First-principles data

When the Σ25 (534)[11-2] symmetric tilt grain boundary in fcc Ir is calculated with LAK + Landauer transport (remark: the same calculation in r2SCAN missed its lab check), the resistance–area product (RA) is 0.620 fΩ m², the ⟨R⟩, average electron reflection probability is 54.2 % and the area-normalised Landauer conductance, G/A is 0.8734 ×10¹⁵ S/m². When the asymmetric 51.7° grain boundary (6 -8 5)/(2 0 -1) (Σ25) in fcc Cu is calculated with r2SCAN + Landauer transport (remark: this method missed its lab check), the resistance–area product (RA) is 0.189 fΩ m², the mean electron reflection probability for incidence from the (6 -8 5) grain is 16.3 %, the mean electron reflection probability for incidence from the (2 0 -1) grain is 19.1 % and the area-normalised Landauer conductance, G/A is 0.9364 ×10¹⁵ S/m². When the Σ81 (778)[1-10] symmetric tilt grain boundary in bcc Mo is calculated with PBEsol + Landauer transport (remark: the same calculation in r2SCAN missed its lab check), the resistance–area product (RA) is 0.688 fΩ m², the ⟨R⟩, average electron reflection probability is 46.3 % and the area-normalised Landauer conductance, G/A is 0.6723 ×10¹⁵ S/m². We ran PBEsol + Landauer transport on the Σ19 (116)[1-10] symmetric tilt grain boundary in fcc Rh (remark: the same calculation in r2SCAN missed its lab check; may depend on the cell's size; may include another fault beside the boundary) and found that its resistance–area product (RA) is 0.467 fΩ m², its ⟨R⟩, average electron reflection probability is 52.4 % and its area-normalised Landauer conductance, G/A is 1.123 ×10¹⁵ S/m². We ran LAK + Landauer transport on 3.2 Cl atoms per nm² between two CsCl-type RuAl(110) crystals (stack order bottom → top, close-packed rows ∥) (remark: the same calculation in r2SCAN missed its lab check on sharp joins of pure metals; an idealized interface) and found that its resistance–area product (RA) is 0.895 fΩ m², its ⟨R⟩, average electron reflection probability is 54.8 % and its area-normalised Landauer conductance, G/A is 0.6123 ×10¹⁵ S/m². When the Σ75 (7-51)[11-2] symmetric tilt grain boundary in fluorite NiSi2 is calculated with r2SCAN + Landauer transport (remark: this method missed its lab check on pure metals' clean boundaries; a lower structure may exist; may depend on the cell's size; may not be converged), the resistance–area product (RA) is 3.33 fΩ m², the ⟨R⟩, average electron reflection probability is 64.4 % and the area-normalised Landauer conductance, G/A is 0.1933 ×10¹⁵ S/m². When the Σ33 (441)[1-10] symmetric tilt grain boundary in fcc Al is calculated with PBEsol + Landauer transport (remark: the same calculation in r2SCAN missed its lab check), the resistance–area product (RA) is 0.303 fΩ m², the ⟨R⟩, average electron reflection probability is 30.6 % and the area-normalised Landauer conductance, G/A is 1.010 ×10¹⁵ S/m². We ran LAK + Landauer transport on the asymmetric 33.6° grain boundary (-2 -13 5)/(-3 -3 2) (Σ33) in bcc W (remark: the same calculation in r2SCAN missed its lab check) and found that its resistance–area product (RA) is 1.62 fΩ m², its mean electron reflection probability for incidence from the (-2 -13 5) grain is 55.4 %, its mean electron reflection probability for incidence from the (-3 -3 2) grain is 53.5 % and its area-normalised Landauer conductance, G/A is 0.3358 ×10¹⁵ S/m². When the asymmetric 48.9° grain boundary (1 -4 0)/(-10 -2 7) (Σ51) in fluorite CoSi2 is calculated with LAK + Landauer transport (remark: the same calculation in r2SCAN missed its lab check on pure metals' clean boundaries; a form of nearly equal energy has another resistance), the resistance–area product (RA) is 3.11 fΩ m², the mean electron reflection probability for incidence from the (1 -4 0) grain is 70.9 %, the mean electron reflection probability for incidence from the (-10 -2 7) grain is 71.4 % and the area-normalised Landauer conductance, G/A is 0.2285 ×10¹⁵ S/m². When the (20-21)[1-210] symmetric tilt grain boundary of hcp Ru is calculated with LAK + Landauer transport (remark: the same calculation in r2SCAN missed its lab check), the resistance–area product (RA) is 0.468 fΩ m², the ⟨R⟩, average electron reflection probability is 41.3 % and the area-normalised Landauer conductance, G/A is 0.8825 ×10¹⁵ S/m².